Calculated properties

the gas-phase dissociative electron attachment e⁻ + PMe2 → PMe⁻ + CH3 | CCSD(T)//ωB97X-D3(BJ) (remark: not checked against measurements) | Eth (thermochemical, 0 K): 2.24 eV
Sc6Pb5 [Ibam], r²SCAN geometry, c < a < b setting | r²SCAN with spin–orbit coupling | mean Fermi velocity vF: 1.54 ×10⁵ m/s
free-standing (111) slab of monoclinic (P21/c) Hf0.5Zr0.5O2 with 5 cation layers, Hf and Zr ordered in alternating planes, 4 × (O → NH) per face per 49 Å² surface cell | one-shot HSE06 on r²SCAN+rVV10 orbitals and geometries (remark: not checked against measurements; sensitive to the arrangement of H; the k-mesh can miss a band edge) | ionization potential (IP) at the face with the higher vacuum level: 5.69 eV | ionization potential (IP) at the face with the lower vacuum level: 5.66 eV | electron affinity Eea of the termination with the higher vacuum energy: 0.92 eV | electron affinity χ at the face with the lower vacuum level: 0.89 eV | computed band gap Eg (counting any surface states): 4.77 eV
a free-standing (100) film of 6 cation layers cut from tetragonal (P42/nmc) ZrO2, indexed on a 3.6 × 3.6 × 5.2 Å cell, bare | one-shot HSE06 on r²SCAN+rVV10 orbitals and geometries (remark: not checked against measurements; the film left that phase as it relaxed, and what it became depends on the search; the k-mesh can miss a band edge) | average ionization potential of the two surfaces: 6.80 eV | average electron affinity (EA) of the top and bottom surfaces: 1.60 eV | computed band gap Eg (counting any surface states): 5.20 eV